DFT results

According to PBEsol, monoclinic Sc2GeSiO7 (Cm) ((001)-plane biaxial strain: -0.8%) has a V/N of 11.8 Å^3/atom. According to PBEsol, Pb2HfZrO6 (I4/m) (on the lattice of Pb2HfTiO6) has a calculated min. direct gap of 2.208 eV. According to SevenNet-l3i5 (machine-learned potential), Cu2OSe (R-3m) has a V/N of 12.9 Å^3/atom. According to PBEsol, Pb2HfTiO6 (P21/c) has a mean bond length between the Hf site and its 6 nearest neighbours of 2.069 angstrom. According to PBE+D3(BJ), monoclinic InGa5Se4S2 (Cm) (+3.6% biaxial strain parallel to (100), zero out-of-plane strain) has an average nearest-neighbour interatomic distance of 2.458 angstrom, a minimum first-shell distance around In of 2.545 angstrom and a first-shell In bond distance (max.) of 2.669 angstrom. According to PBE, cubic Sr2NbAuO6 (Fm-3m) has a D(E) averaged from about 0.2 eV below to about 0.2 eV above EF of 0.271 states/eV per atom. At the WC level, cubic MoNi2Al (Fm-3m) shows a ΔHf of -0.21 eV/atom. According to r²SCAN, triclinic LiGaMo2O8 (P-1) ((010)-plane biaxial strain: -2.4%) (remark: doubtful: two programs disagree under PBEsol) has a hole effective mass mh* harmonically averaged over directions of 5.307 m_e. At the PBEsol+D4 level, trigonal InGa2As3 (P3m1) ((10-10)-plane biaxial strain: -0.8%) shows an E_strain of 1.201 meV/atom and an average in-plane normal stress (+ tensile, − compressive) of -1.032 GPa. At the LDA level, trigonal WCoNiSi6 (P3m1) (P = 2.5 GPa) shows a D(E) averaged from about 0.2 eV below to about 0.2 eV above EF of 0.275 states/eV per atom. At the PBE level, hexagonal FeCrGe (P63/mmc) shows a D(E) averaged from about 0.2 eV below to about 0.2 eV above EF of 0.809 states/eV per atom, a spin polarization ratio near the Fermi energy of 22.93 % and a maximum spin magnetic moment on a single atom of 1.946 Bohr magnetons. At the PBE level, Ba2HgZnO4 (P4/mmm) (-1% biaxial strain in the (001) plane) shows a V/N of 19.0 Å^3/atom.